Calculated properties

Within DFT-PBE, CaSn2CdO4 in Pm is found to have a formation energy from the elements of -1.43 eV per atom.
Within DFT-PBEsol, ordered Mg0.375Cd0.125Zn0.5O in Pm is found to have a formation energy from the elements of -1.86 eV per atom.